Compound  Space group  Case  Method  Remark  Result
HfZrO₄  Pmn2₁, no. 31  -1.5% strain applied along the [100] axis  r²SCAN  -  calculated E_g (direct) 3.496 eV
ZrFeRhGa  F4̄3m, no. 216  (001) in-plane biaxial strain of +1.5%, no out-of-plane cell relaxation  HSEsol  without LO-TO splitting  highest optical phonon frequency at Γ 250 cm^-1
AgIr2Sn2  P-3m1  -  SOGGA11  -  c-axis resistivity–mean free path product 20.64 10⁻¹⁶ Ω m²
Zr₂GeSi₂  C2/c, no. 15  -  PBEsol  -  softest optical mode frequency at q = 0 (negative if unstable) 117.9 cm^-1; dimensionless electron–phonon coupling λ_el-ph 0.575; electron mean free path at 300 K 4.749 nm